Computed values

| crystal | space group | theory | spin magnetic moment of Ag [μB] |
|---|---|---|---|
| Cs2AgF4 | Cmce, no. 64 | MS2 | 0.57 |